DFT results

YRu3B2 (P6/mmm) by r2SCAN meta-GGA => E_f -0.51 eV per atom
HgNa2Cl4 (Cmmm, #65) by r²SCAN+rVV10 => volume 24.4 A^3/atom
AlSc2B6 (P6/mmm, #191), spin-orbit: if heavy by phonons alone in r²SCAN, at 300 K => phonon-limited electrical resistivity at 300 K 14.11 uOhm cm, conduction-electron mean free path at 300 K calculated with r2SCAN plus any correction for spin-orbit interaction 12.0 nm
ZrCa2N2 (R-3m, #166) by r²SCAN+rVV10, from the optical spectrum => ωp,intra 3.63 eV